Simulation summary

gaseous Zr(OMe)4(SMe2), name: (dimethyl sulfide)tetramethoxozirconium
functional: ωB97M-V//ωB97X-D3(BJ)
remark: more diffuse functions might bind the anion more; the ion is at best metastable
Zr 4d contribution to the orbital occupied by the extra electron at the optimized anion geometry: 44 %
Zr 5s contribution to the orbital occupied by the extra electron at the optimized anion geometry: 14 %
O 2p contribution to the orbital occupied by the extra electron at the optimized anion geometry: 5 %
portion of the geometry-optimised anion's extra-electron orbital falling outside the shells occupied in the free atoms: 23 %
RMS radius of the excess-electron orbital in the relaxed anion: 2.8 angstrom